- tetragonal Mg-Ga-Al compound MgGa4Al3 (P4/mmm): DFT-PBEsol net moment 0.0 μB per atom
- rhombohedral strontium aluminum hafnium oxide (Sr7Al6HfO18) (R-3): DFT (r2SCAN) net moment 0.0 μB per atom